Computed values

Formula, Case, Theory, Normal component of stress at 0% extension [GPa], Normal component of stress at 3% extension [GPa], Normal component of stress at 6% extension [GPa], Normal component of stress at 9% extension [GPa]
fcc Cu Σ9 (221)[1-10] symmetric tilt GB, "extension normal to the interface at 0 K, in-plane cell vectors frozen, 40-site bicrystal, minimum width 2.5 Å, interfaces 12 Å apart, 450 eV kinetic energy cutoff, strain relative to the solute-free bicrystal length, tensile stress positive", RPBE, -0.1, 4.2, 7.3, 9.9